Calculated properties

According to r2SCAN+rVV10 with HSE06 band edges, a tetragonal MgF$_2$(100)/cubic KZnF$_3$(100) junction has a hole barrier from MgF$_2$ into KZnF$_3$ of -1.94 eV and an electron barrier from KZnF$_3$ into MgF$_2$ of 1.31 eV.
According to r2SCAN+rVV10 with HSE06 band edges, a cubic PbS(100)/monoclinic NdSe$_2$(100) junction (remark: 4f levels left out) has a hole barrier from PbS into NdSe$_2$ of -0.148 eV and an electron barrier from NdSe$_2$ into PbS of -0.149 eV.
According to r2SCAN+rVV10 with HSE06 band edges, a trigonal MgO$_2$H$_2$(0001)/monoclinic SnNb$_2$O$_6$(100) junction has a hole barrier from MgO$_2$H$_2$ into SnNb$_2$O$_6$ of -0.676 eV and an electron barrier from SnNb$_2$O$_6$ into MgO$_2$H$_2$ of 3.39 eV.
According to r2SCAN+rVV10 with HSE06 band edges, a trigonal MgBr$_2$(0001)/cubic Si(111) junction has a hole barrier from MgBr$_2$ into Si of -2.85 eV.
According to r2SCAN+rVV10 with HSE06 band edges, P-3m1 MgBr2(0001) on Pnma SrGd2O4(100) (remark: 4f levels left out) has a hole barrier from MgBr$_2$ into SrGd$_2$O$_4$ of -3.01 eV and an electron barrier from SrGd$_2$O$_4$ into MgBr$_2$ of -2.63 eV.
According to r2SCAN+rVV10 with HSE06 band edges, P4/nmm LaOF(100) on Fm-3m ZrO2(110) has a hole barrier from LaOF into ZrO$_2$ of -0.588 eV and an electron barrier from ZrO$_2$ into LaOF of 0.811 eV.
At the r2SCAN+rVV10 with HSE06 band edges level, a cubic NaBr(110)/orthorhombic AlInN$_2$(100) [wurtzite (11-20)] junction shows a hole barrier from NaBr into AlInN$_2$ of -1.73 eV and an electron barrier from AlInN$_2$ into NaBr of 1.09 eV.
According to r2SCAN+rVV10 with HSE06 band edges, a tetragonal MgF$_2$(100)/orthorhombic LaGaO$_3$(100) junction has a hole barrier from MgF$_2$ into LaGaO$_3$ of -2.41 eV and an electron barrier from LaGaO$_3$ into MgF$_2$ of 1.72 eV.
According to r2SCAN+rVV10 with HSE06 band edges, a cubic MgO(100)/trigonal Ba$_3$MgNb$_2$O$_9$(01$\bar{1}$1) junction has a hole barrier from MgO into Ba$_3$MgNb$_2$O$_9$ of 0.560 eV and an electron barrier from Ba$_3$MgNb$_2$O$_9$ into MgO of 2.99 eV.
According to r2SCAN+rVV10 with HSE06 band edges, a cubic LiF(100)/orthorhombic Bi$_2$Al$_4$O$_9$(001) junction has a hole barrier from LiF into Bi$_2$Al$_4$O$_9$ of -3.16 eV and an electron barrier from Bi$_2$Al$_4$O$_9$ into LiF of 4.83 eV.
At the r2SCAN+rVV10 with HSE06 band edges level, Fd-3m ZnGa2O4(100) on R-3m LiRhO2(10-14) shows a hole barrier from ZnGa$_2$O$_4$ into LiRhO$_2$ of -2.44 eV and an electron barrier from LiRhO$_2$ into ZnGa$_2$O$_4$ of -1.41 eV.
When the interface of SrF2 with InP is measured, the valence band offset is 6.4 eV (in size, (001) face, photoemission) and the conduction band offset is 3.46 eV (in size, (001) face, photoemission). At the r2SCAN+rVV10 with HSE06 band edges level, a cubic SrF$_2$(110)/cubic InP(110) junction shows a hole barrier from SrF$_2$ into InP of -5.02 eV and an electron barrier from InP into SrF$_2$ of 2.67 eV.